According to TASK on r2SCAN geometries, GaN (hexagonal, P63mc) with 6.25% Se occupancy on the N site (2.7×10²¹ cm⁻³) (neutral dopants on a regular lattice, r2SCAN cell of the dopant-free crystal, SOC off) (remark: not checked against measurements) has a computed energy gap of the pure host crystal of 2.987 eV.